DFT results

* trigonal DyTaN2Se (P3m1, No. 156): r²SCAN with independent particles and G0W0's gap, at long wavelengths zero-frequency birefringence at the independent-particle level 0.129, long-wavelength refractive index (IPA) 2.96
* InBO2 (P-6m2): r²SCAN+rVV10 with independent particles and HSE06's gap, at long wavelengths zero-frequency birefringence at the independent-particle level 0.580, long-wavelength refractive index (IPA) 2.46
* Hf3O3N2 (R-3m): r²SCAN with independent particles and G0W0's gap, at long wavelengths zero-frequency birefringence at the independent-particle level 0.073, long-wavelength refractive index (IPA) 2.41
* orthorhombic Mg3P16Te3 (Pmn2_1, No. 31): r²SCAN+rVV10 with independent particles and HSE06's gap, at long wavelengths zero-frequency birefringence at the independent-particle level 0.556, long-wavelength refractive index (IPA) 2.90
* Rb2Te2 (Pbam): r²SCAN+rVV10 with independent particles and HSE06's gap, at long wavelengths zero-frequency birefringence at the independent-particle level 0.571, long-wavelength refractive index (IPA) 2.32
* monoclinic Li12B2P3O4(PO4)3 (P2_1, No. 4): r²SCAN with independent particles and HSE06's gap, at long wavelengths zero-frequency birefringence at the independent-particle level 0.216, long-wavelength refractive index (IPA) 1.84
* Mg2AsI3Br4 (P-3): r²SCAN with independent particles and HSE06's gap, at long wavelengths zero-frequency birefringence at the independent-particle level 0.137, long-wavelength refractive index (IPA) 1.94
* rhombohedral MoO2Cl2 (R32, No. 155): r²SCAN with independent particles and HSE06's gap, at long wavelengths zero-frequency birefringence at the independent-particle level 0.231, long-wavelength refractive index (IPA) 2.01
* LiMg11HgAu5Al6O24 (P2/m): r²SCAN with independent particles and HSE06's gap, at long wavelengths zero-frequency birefringence at the independent-particle level 0.275, long-wavelength refractive index (IPA) 2.23
* ilmenite-type CuVO3 (R-3, No. 148): r²SCAN+U with independent particles and r²SCAN+U's gap, at long wavelengths zero-frequency birefringence at the independent-particle level 0.364, long-wavelength refractive index (IPA) 4.36
* triclinic K6(XeO6)(O2) (P-1, No. 2): r²SCAN with independent particles and G0W0's gap, at long wavelengths zero-frequency birefringence at the independent-particle level 0.043, long-wavelength refractive index (IPA) 1.58
* Cs3Nb3MoTe8 (P63/mmc): r²SCAN+rVV10 with independent particles and HSE06's gap, at long wavelengths zero-frequency birefringence at the independent-particle level 0.643, long-wavelength refractive index (IPA) 3.32
* hexagonal W15Te6Se14S10 (P-6, No. 174): r²SCAN with independent particles and HSE06's gap, at long wavelengths zero-frequency birefringence at the independent-particle level 0.642, long-wavelength refractive index (IPA) 3.59
* monoclinic LiMg3HgAuAl2O8 (P2/m, No. 10): r²SCAN with independent particles and HSE06's gap, at long wavelengths zero-frequency birefringence at the independent-particle level 0.152, long-wavelength refractive index (IPA) 2.27